Calculated properties

Q: What does DFT-r2SCAN give for Sc2N (11-20) (P63mc) (slab thickness = 8.0 Å)?
A: The work function is 3.10 eV.

Task: estimate the DFT-HSE06 result for the (110) surface of Ti2CrZn (P4/mmm) (10.8 Å film).
Answer: work function 4.43 eV